DFT results

| crystal | symmetry | case | theory | result |
|---|---|---|---|---|
| BaIn2O4 | P21/m | electrons | HSE06 + SOC | S (300 K, doping 1e+18 cm⁻³) -354 μV K⁻¹; S (300 K, doping 1e+19 cm⁻³) -169 μV K⁻¹; S (300 K, doping 1e+20 cm⁻³) -48 μV K⁻¹ |
| InGa₃O₆ | #8 | for T = 600 K | r2SCAN | κph 2.2 W/m-K; κL (isotopically pure) 2.2 W/m-K; κ_lat (grain size 100 nm) 2.0 W/m-K; lattice thermal diffusivity 0.67 mm²/s; constant-volume heat capacity 3.27 MJ/(m³ K); anharmonic phonon linewidth as a percentage of phonon frequency (weighted by heat capacity) 6.3 |
| BaB₂Se₆ | #64 | electrons in the conduction band | r2SCAN + SOC | S (900 K, doping 1e+18 cm⁻³) -744 μV K⁻¹; S (900 K, doping 1e+19 cm⁻³) -545 μV K⁻¹; S (900 K, doping 1e+20 cm⁻³) -348 μV K⁻¹; S (900 K, doping 1e+21 cm⁻³) -156 μV K⁻¹ |
| BaGa₂H₂ | #164 | holes in the valence band | HSE06 + SOC | S (600 K, doping 1e+18 cm⁻³) -26 μV K⁻¹; S (600 K, doping 1e+19 cm⁻³) -23 μV K⁻¹; S (600 K, doping 1e+20 cm⁻³) 16 μV K⁻¹; S (600 K, doping 1e+21 cm⁻³) 33 μV K⁻¹ |
| Hf₂N₂S | #71 | for T = 300 K | r2SCAN | phonon frequency below which 50% of the heat is carried for a grain size of 100 nm 107 cm^-1; phonon frequency below which 90% of the heat is carried for a grain size of 100 nm 482 cm^-1 |
| Ba₂Cu₂O₃ | #12 | - | r2SCAN | highest polar LO phonon frequency 802 cm^-1 |
| BaCo(SeO₃)₂ | #62 | - | r2SCAN+U | cv at 298 K 0.434 J g⁻¹ K⁻¹ |
| CTAS (calcium tantalum aluminum silicate) | - | - | r2SCAN | frequency ω of the strongest infrared-active mode 720 cm^-1; infrared intensity IIR of the strongest IR-active phonon 2373 km/mol; IR intensity summed over all modes 17487 km/mol; highest polar LO phonon frequency 1054 cm^-1 |